We ran HSE06 on the (11-20) face of AlBN2 in P3m1 (5.7 Å thick) and found that its calculated E_gap is 3.52 eV.

When wurtzite CdS is calculated with PW91, the calculated E_gap is 1.05 eV. In experiments on it, the band gap is 2.42 eV (bulk).